{"formula": "ordered Mg0.25Cd0.5Zn0.25O", "sg": "R3m", "case": "+5.4% shear strain between [0001] and [11-20]", "xc": "HSE", "mean distance to the nearest neighbour [Å]": 2.041, "shortest distance from O to its first shell of neighbours [Å]": 1.946, "longest distance from O to its first shell of neighbours [Å]": 2.197}
{"formula": "Zn2SSe", "sg": "P3m1", "case": "+2.25% uniaxial strain along [0001], other dimensions held", "xc": "r²SCAN", "mean distance to the nearest neighbour [Å]": 2.386, "shortest distance from S to its first shell of neighbours [Å]": 2.362, "longest distance from S to its first shell of neighbours [Å]": 2.380}
{"formula": "Ba4CoCuO6", "sg": "C2/m", "xc": "r²SCAN", "remark": "doubtful: two programs disagree under PBEsol", "mean distance to the nearest neighbour [Å]": 2.117}
{"formula": "Rb2PtS2", "sg": "Immm", "case": "on the lattice of K2PtS2", "xc": "r²SCAN", "mean distance to the nearest neighbour [Å]": 2.720, "mean distance from the Rb site to its 17 nearest neighbours [Å]": 3.635}